According to r²SCAN on HSE06 geometries, Si on B's site in h-BN (P63/mmc) (at the measured lattice, charge 0, spin 1/2, about C3v symmetry) has a net spin on all the B atoms of 0.10 electrons, a net spin on all the N atoms of 0.32 electrons and a net spin on all the Si atoms of 0.58 electrons.